DFT results

With HSE06 ΔSCF on r²SCAN+rVV10 geometries, we obtain for an F atom (bonded to Si of the surface; one of 3 alike) of reacted SF6 (split into F3S (on Si) and 3 × F (on Si)) on bare (100)-oriented silicon surface with asymmetric dimers in a primitive (2×2) pattern (θ = 0.85 nm⁻²) (remark: its lab check passed, but had no case like this; other products may be lower) a core-level F 1s binding energy (from the vacuum level of the adsorbate-free surface, calibrated to one measured line) of 690.37 eV.